{"compound": "K2Cu2US4", "space_group": "C2/m", "method": "r2SCAN shifted to the HSE06 gap", "n(589 nm, E ⊥ ab)": 2.23, "refractive index along the a axis at 589 nm": 2.64, "refractive index nb at 589 nm": 2.75}
{"compound": "SnSiO3", "space_group": "P2/c", "method": "r2SCAN", "n-type DOS effective mass [mₑ]": 2.9, "CB effective density of states at room temperature [per cm³]": 1.2e+20, "energy difference between the first and second conduction bands [eV]": 0.00, "hole effective mass [mₑ]": 3.6, "density-of-states mass md* for holes [mₑ]": 4.7, "hole effective density of states (Nv) at room temperature [per cm³]": 2.6e+20}
{"compound": "Mg3Pd2Al9", "space_group": "Immm", "method": "r2SCAN", "bare Drude plasma energy [eV]": 5.38, "smallest eigenvalue of the unscreened plasma frequency tensor [eV]": 4.74, "lowest-energy plasmon [eV]": 14.77, "−ε′/ε″ (633 nm)": 0.32, "absorptance averaged over the solar spectrum in the opaque limit [%]": 30, "luminous transmittance T_lum for a 10 nm thin film [%]": 11}
{"compound": "LiCl2", "space_group": "P-1", "method": "r2SCAN + SOC", "magnitude of the valence-band spin splitting [meV]": 0.00, "linear-in-k valence-band spin-splitting parameter [eV Å]": 0.00, "spin splitting of the conduction band [meV]": 0.00, "conduction-band spin-splitting coefficient α [eV Å]": 0.00}
{"compound": "La6IrPt5", "space_group": "C2/m", "method": "r2SCAN", "luminous transmittance T_lum for a 10 nm thin film [%]": 37, "width of the energy range where the principal components of Re ε differ in sign [eV]": 0.00, "mean interband ε″ (800–2500 nm)": 6.3}
{"compound": "WMoSe4", "space_group": "Cmm2", "method": "r2SCAN+rVV10", "density-of-states mass md* for holes [mₑ]": 0.97, "hole effective density of states (Nv) at room temperature [per cm³]": 2.4e+19, "ΔE(VB1–VB2) [eV]": 0.68}
{"compound": "Rb4Al2S5", "space_group": "Pna2_1", "method": "r2SCAN+rVV10", "ratio of bulk modulus to shear modulus": 2.14, "P-wave velocity VP [km s⁻¹]": 3.80, "vt [km s⁻¹]": 2.04, "average sound speed v_avg [km s⁻¹]": 2.28, "TD [K]": 222, "minimum lattice contribution to the thermal conductivity [W/mK]": 0.47}
{"compound": "MnTaS4", "space_group": "P2/m", "method": "r2SCAN+rVV10", "C46 [GPa]": 1.6}
{"compound": "K2YF5", "space_group": "Pnma", "method": "r2SCAN", "ΔE(VB1–VB2) [eV]": 0.00}
{"compound": "NiAsO4", "space_group": "I4_1md", "method": "r2SCAN+U", "hydrostatic pressure coefficient of the energy gap [meV/GPa]": -44.6, "computed hydrostatic deformation potential of the gap (dE_g/dlnV) [eV]": 7.91, "computed hydrostatic deformation potential of the lowest direct gap (dE/d ln V) [eV]": 7.70, "d ln M/d ln V": 0.40, "bulk modulus [GPa]": 177}
{"compound": "C4H8F4MoN2O4Zn", "space_group": "P3_121", "method": "r2SCAN", "r2SCAN gap without SOC [eV]": 3.00}
{"compound": "Cd2SiO4", "space_group": "Fddd", "experiment": "size of the birefringence 0.014 (at 589 nm)", "method": "r2SCAN shifted to the HSE06 gap", "n∞": 1.86, "ε_inf": 3.44, "n(589 nm)": 1.89, "long-wavelength refractive-index anisotropy": 0.053, "birefringence at 589 nm": 0.056, "constringence": 35}
{"compound": "CaDyCuTe3", "space_group": "P21/m", "method": "HSE06", "remark": "4f levels left out", "computed Eg^dir [eV]": 1.05, "computed Eg (with SOC) [eV]": 0.93, "computed smallest direct gap including spin–orbit coupling (SOC) [eV]": 0.95}
{"compound": "fluorite-type PtSn2", "space_group": "Fm-3m", "method": "r2SCAN", "platinum 5d density of states at the Fermi energy per eV per platinum atom": 0.22, "tin 5s density of states at the Fermi energy per eV per tin atom": 0.11, "tin 5p density of states at the Fermi energy per eV per tin atom": 0.21}
{"compound": "NiGa2Al6", "space_group": "Immm", "method": "r2SCAN", "imaginary part of the dielectric constant due to interband transitions at 0.5 eV": 40, "imaginary part of the dielectric constant due to interband transitions at 0.75 eV": 23, "imaginary part of the dielectric constant due to interband transitions at 1 eV": 13, "imaginary part of the dielectric constant due to interband transitions at 1.25 eV": 20, "imaginary part of the dielectric constant due to interband transitions at 1.5 eV": 14, "imaginary part of the dielectric constant due to interband transitions at 2 eV": 24}
{"compound": "CrPaO4", "space_group": "Pbcn", "method": "r2SCAN+U", "Cr-site Vzz [×10²¹ V/m²]": -0.75, "η of the EFG at Cr": 0.62, "unsigned quadrupole coupling constant (QCC) of Cr [MHz]": 2.71, "highest pure quadrupole resonance frequency of chromium [MHz]": 1.44}